Simulation summary

Ga5As4Sb (R3m), (11-20) surface, 4.1 Å thick film; WC; electron affinity 3.59 eV
Mo2SSe3 (P2/m), ultrathin sheet, 1 layer thick; HSE06@PBE (remark: doubtful); electron affinity 3.72 eV